DFT results

rev-vdW-DF2 run on tetragonal AgAu4Pd4 (100) surface [I4/mmm], film thickness 4.2 Å (remark: doubtful) finished: D(E) averaged from about 0.2 eV below to about 0.2 eV above E_F = 0.977 states/eV per atom
rMGGAC run on β-H2CoO2, 2D form, 1 layer thick (remark: doubtful: the run may have ended in a false, metastable or unconverged electronic or spin state) finished: D(E) averaged from about 0.2 eV below to about 0.2 eV above E_F = 0.947 states/eV per atom
DFT-LDA run on rhombohedral ZnNi2Co [R-3m] finished: D(E) averaged from about 0.2 eV below to about 0.2 eV above E_F = 1.077 states/eV per atom, average Fermi velocity = 2.921 10⁵ m/s, spin polarization near the Fermi level = -54.79 %, highest spin magnetic moment among all atomic sites = 1.517 μ_B
GGA-PBEsol run on tetragonal Zn4Cu2Mg [I4/mmm] finished: D(E) averaged from about 0.2 eV below to about 0.2 eV above E_F = 0.306 states/eV per atom
TM run on orthorhombic GaMg (001) surface [Cmcm], film thickness 10.3 Å (remark: doubtful) finished: D(E) averaged from about 0.2 eV below to about 0.2 eV above E_F = 0.450 states/eV per atom
r²SCAN+rVV10 run on monoclinic Ni3Si4 (001) surface [C2/m], film thickness 9.0 Å finished: D(E) averaged from about 0.2 eV below to about 0.2 eV above E_F = 0.249 states/eV per atom
vdW-DF-cx run on monoclinic TaHf2S4Se2 [C2/m], 2D form, 4 ML finished: D(E) averaged from about 0.2 eV below to about 0.2 eV above E_F = 0.341 states/eV per atom
r²SCAN+rVV10 run on tetragonal Ag4Pd5Mg (101) surface [P4/mmm], film thickness 12.3 Å finished: D(E) averaged from about 0.2 eV below to about 0.2 eV above E_F = 0.282 states/eV per atom